Calculated properties

According to PBEsol on HSE06 geometries, a Ru$_{\mathrm{Ti}}$ center in rutile titanium(IV) oxide (P4$_2$/mnm, no. 136) (charge +1, spin 3/2, about D2h symmetry, nucleus: Ru with 6 O at 1.92 to 1.96 Å, part of the defect and with the most spin) (remark: transition-metal guests' couplings missed their lab check; the orbital term is left out, and may be large) has a one third of the trace of the ¹⁰¹Ru hyperfine tensor of 43.2 MHz and a ¹⁰¹Ru anisotropic hyperfine constant b (A∥ = a + 2b) of 1.35 MHz.
According to HSE06, Ru on Al's site in α-Al2O3 (R-3c) (charge +2, spin 3/2, about C3 symmetry, nucleus: Ru with 6 O at 1.89 to 1.96 Å, part of the defect and with the most spin) (remark: transition-metal guests' couplings missed their lab check; the orbital term is left out, and may be large) has a one third of the trace of the ¹⁰¹Ru hyperfine tensor of 69.6 MHz and a ¹⁰¹Ru anisotropic hyperfine constant b (A∥ = a + 2b) of -0.25 MHz.
According to DD-PBE0 on HSE06 geometries, Ru on Al's site in wurtzite AlN (P63mc) (charge 0, spin 1/2, about C1 symmetry, nucleus: Ru with 4 N at 2.01 to 2.10 Å, part of the defect and with the most spin) (remark: transition-metal guests' couplings missed their lab check; the orbital term is left out, and may be large) has a one third of the trace of the ¹⁰¹Ru hyperfine tensor of 54.7 MHz and a ¹⁰¹Ru anisotropic hyperfine constant b (A∥ = a + 2b) of 28.3 MHz.